r2SCAN gives Ca$_2$Ir$_2$In$_3$Al intermetallic [Cm, No. 8] a field gradient Vzz (Al) of 3.12 ×10²¹ V/m², a field gradient's asymmetry (Al) of 0.06, a quadrupole coupling size (Al) of 11.1 MHz and a highest NQR line (Al) of 3.31 MHz.

r2SCAN+rVV10 predicts that Sr$_3$AsN [C2/m, No. 12] has a volume of 26.2 Å³ per atom.

r2SCAN gives NiTi$_2$S$_4$ (nickel titanium sulfide) [Fd$\bar{3}$m, No. 227] a permittivity at 633 nm (ε1) of -3.4 and a permittivity at 633 nm (ε2) of 8.1.

HSE06 predicts that CdFePa$_2$O$_8$ (cadmium iron protactinium oxide) [I$\bar{4}$, No. 82] has a calculated least direct gap of 1.80 eV and a calculated band gap with spin-orbit coupling of 1.64 eV.